Computed values

At the r2SCAN level, ScZr2Zn (I-4m2) shows a formation enthalpy of -0.08 eV atom⁻¹. At the AM05 level, MoAlSb (I4mm) shows a formation enthalpy of -0.14 eV atom⁻¹. According to HSE06, TiLi2 (P6/mmm) has a Debye temperature from elastic constants of 403.4 K. According to HSEsol, In3GaPSb3 (Pm) has a calculated energy gap of 0.00 eV. At the MS0 level, InGa3P3As (R3m) ((0001) biaxial strain, ε_∥ = -1.5%, ε_⊥ = 0) shows an average in-plane stress (tensile positive) of -2.919 GPa. According to rVV10, GeNb3C3Sn (Pmm2) (+1.5% (001) biaxial strain) has a volume of 17.7 Å³ per atom. At the PET-OMAD-S (machine-learned potential) level, ZnPbSn2S2Se2 (P2/m) shows a formation enthalpy of -0.40 eV atom⁻¹. According to HSE06, HfRh2Cu (Fm-3m) has a density of states within about 0.2 eV of the Fermi energy of 0.428 states/eV per atom, an average v_F of 5.945 10⁵ m/s, a polycrystalline shear modulus in the Voigt-Reuss-Hill approximation of 66.82 GPa, a polycrystalline Young's modulus (Hill) of 180.0 GPa, an elastic constant C11 of 244.6 GPa and an elastic constant C12 of 171.1 GPa. According to r²SCAN+SOC, NaAgPbSnCl6 (R3) has a conduction-band effective mass of 1.80 m_e. According to PBEsol, In3NSb2 (P3m1) has a volume of 27.5 Å³ per atom. At the HSE06+D3 level, BeZnAt4 (C2) shows a volume of 41.5 Å³ per atom. At the PET-OMat-S (machine-learned potential) level, Mg2Cd4Se5Te (P3m1) shows a compression modulus of 43 GPa. At the r2SCAN level, Cu3Au-type AuAg3 shows a formation enthalpy of -0.06 eV atom⁻¹. According to r²SCAN+D3(BJ), Ca2CdWO6 (R3) (remark: doubtful) has an orientationally averaged effective hole mass (harmonic average) of 2.133 m_e. At the r2SCAN level, MgPbZnSe3 (P3m1) shows a volume of 28.6 Å³ per atom. At the PET-MAD-S 1.6 (machine-learned potential) level, Sc2TaRu3Si3 (Amm2) shows a compression modulus of 172 GPa. According to PBEsol, IrRh2Ga3 (P4/mmm) has a lowest ω_opt(Γ) (< 0 if imaginary) of 73.48 cm^-1, an ab-plane electron-phonon resistivity at room temperature of 13.02 μΩ-cm, a ρ_ph(300 K) along c of 14.81 μΩ-cm, an electron-phonon interaction constant lambda of 0.227 and a 300 K electron mean free path of 14.76 nm. According to SG4, RuB (ruthenium monoboride) (P-6m2) has a density of states within about 0.2 eV of the Fermi energy of 0.267 states/eV per atom and an average v_F of 6.775 10⁵ m/s. According to WC, Mo3Bi (Pm-3n) (remark: doubtful) has a density of states within about 0.2 eV of the Fermi energy of 0.814 states/eV per atom. At the rVV10 level, Mo2W2Se7S (Cm) (under uniaxial strain of -1% in the [001] direction) shows a volume of 20.9 Å³ per atom. According to GW (G₀W₀@r²SCAN), CdZn3Se3Te (R3m) has a calculated energy gap of 1.71 eV. At the rev-vdW-DF2 level, ZrSnSeTe3 (P3m1) (remark: doubtful: it includes the strain energy of another functional's geometry) shows a formation enthalpy of -0.44 eV atom⁻¹. According to r2SCAN, Hg3Se2Te (P3m1) has a volume of 31.5 Å³ per atom. According to HSE06, InAl3SbAs3 (P3m1) (+1.5% (10-10) biaxial strain) has a calculated energy gap of 0.97 eV.